Compound  Symmetry  Case  Functional  Remark  Substitutional energy [eV]
rocksalt AgBr  -  substitutional Se impurity at the Br site, 1 in every 16 substituted  optB88-vdW  doubtful: it includes the strain energy of another functional's geometry  1.59
YSc2InN4  I-4m2  substitutional Ge impurity at the In site, doped at 1 in 5, biaxially strained by -0.75% in the (001) plane  SevenNet-0 (machine-learned potential)  -  0.27
YCoGa5  P4/mmm  substitutional Fe impurity at the Co site, 1 in every 4 substituted  PET-OMat-S (machine-learned potential)  -  0.37
TaWMoP3  P3m1  substitutional S impurity at the P site (next to 3 Ta and 3 W), 1 in every 12 substituted  GGA-PBE  -  0.63
ordered Sc0.75Al0.25N  I4/mmm  substitutional In impurity at the Al site, 1 in every 4 substituted  r²SCAN  -  2.46
GeSiO4  I41md  Sb substituting for Ge, 1 in 6  GGA-PBEsol  doubtful  3.57
GeC7  P-43m  substitutional Si impurity at the Ge site, 1 in every 8 substituted  GGA-PBEsol  doubtful: it includes the strain energy of another functional's geometry  -2.22
FeCoSi4  R-3m  substitutional Ga impurity at the Fe site, 1 in every 4 substituted  DFT-LDA  doubtful: it includes the strain energy of another functional's geometry  1.42
RbSn2AsBr2  P-6m2  substitutional Se impurity at the Br site, 1 in every 8 substituted  DFT-LDA  doubtful: it includes the strain energy of another functional's geometry  1.25
AuCuO  Cmme  Pb substituting for Au, 1 in 8  DFT-LDA  -  -0.75
rhombohedral Sb  R-3m  substitutional Pb impurity, 1 in every 32 substituted  SevenNet-l3i5 (machine-learned potential)  -  0.06
Ga2InN3  P3m1  substitutional Hg impurity at the In site, 1 in every 4 substituted  GGA-PBEsol  -  3.06